InGaZnO4 (amorphous), Zn atom (bonded to 4 O at 1.94 to 2.02 Å), defect-free, quenched sample 5
functional: r2SCAN with semicore states
remark: such values missed their lab check; a learned potential made the glass; the sign means little, as η is near 1
⁶⁷Zn quadrupolar coupling constant C_Q: 18.3 MHz